Computed values

r²SCAN run on monoclinic HfO2 in P2_1/c, P_O center, threefold O site, charge -1, P relaxed off the site finished: minimum phosphorus–hafnium separation within the combined coordination environment of P and its starting site = 2.37 Å, P–Hf stretching force constant for the nearest Hf among the neighbors of P and of its initial site = 13.1 eV/Å², interatomic distance from P to its 2nd nearest Hf among the neighbours of P and of its original site = 2.37 Å, P–Hf stretching force constant for the 2nd nearest Hf atom among the neighbors of P and of its initial site = 12.0 eV/Å², 3rd shortest P–Hf distance, counting neighbors of P and of its unrelaxed position = 2.56 Å, radial force constant for the 3rd shortest P–Hf contact (counting Hf atoms neighbouring P or its unrelaxed site) = 5.1 eV/Å²